DFT results

W₄MoS₇Se₃ (space group Cm), 2D sheet, thickness 1 layer
functional: rVV10
remark: doubtful
E_vac − E_VBM: 5.75 eV

Y4SnC2Bi (space group P-6m2), (11-20) surface, 3.6 Å film
functional: HSE06 hybrid DFT
E_vac − E_VBM: 2.68 eV

RbAlS₂ (space group Ama2), (110)-oriented surface, 13.1-Å-thick slab
functional: r2SCAN meta-GGA
E_vac − E_VBM: 5.50 eV

Ba₄N₂HBr (space group R3̄m), (112̄0)-oriented surface, 6.0-Å-thick slab
functional: DFT (PBEsol)
E_vac − E_VBM: 2.42 eV